Calculated properties

Compound  Symmetry  Functional  G [GPa]  Young's modulus [GPa]  lab value
Y₂NiFeO₆ (yttrium nickel iron oxide)  No. 14  r²SCAN+U  74  196  -
NiPdSi  P4/nmm  DFT (r2SCAN)  77  205  -
MnBe₃ intermetallic  No. 139  DFT (r2SCAN)  134  316  -
Co₂Rh₄Be₃Al₂ intermetallic  No. 107  DFT (r2SCAN)  113  287  -
NaCdBi intermetallic  No. 216  r²SCAN+rVV10  17  44  -
Ca₅Ni₉ intermetallic  No. 160  DFT (r2SCAN)  37  97  -
MgB₂O₄  No. 14  DFT (r2SCAN)  108  265  -
AlCr₂Te₄ (aluminum chromium telluride)  No. 164  DFT (r2SCAN)  19  50  -
LiAsF6  R-3  DFT (r2SCAN)  21  48  -
Fe₃N₂S  No. 9  DFT (r2SCAN)  45  120  -
MgZnBi intermetallic  No. 164  r²SCAN+rVV10  14  37  -
LiNiRuO4  Imma  r²SCAN+U  55  141  -
V₈Si₃O₁₆  No. 115  r²SCAN+U  83  213  -
NaSrAuHgAs₂  No. 51  r²SCAN+rVV10  23  60  -
HfZrMn₄ intermetallic  No. 160  DFT (r2SCAN)  86  184  -
CuFe₂O₄ (copper iron oxide)  No. 12  r²SCAN+U  38  103  CuFe2O4 (phase not stated): Young's modulus = 150 GPa (298 K, approximate)
Cu2CdGeSe2S2  C2  DFT (r2SCAN)  27  72  -
Na₄CaSI₄  No. 139  DFT (r2SCAN)  14  34  -
GdIrSi (gadolinium iridium silicide)  No. 198  DFT (r2SCAN)  15  44  -
kotulskite (PdTe)  No. 194  DFT (r2SCAN)  19  54  -
Ta₁₄NbRh intermetallic  No. 65  DFT (r2SCAN)  64  175  -
MgTiN2  R-3m  DFT (r2SCAN)  170  405  -
Th₃Os₂Ga₂ intermetallic  No. 71  DFT (r2SCAN)  41  110  -
NaYSn intermetallic  No. 129  DFT (r2SCAN)  27  66  -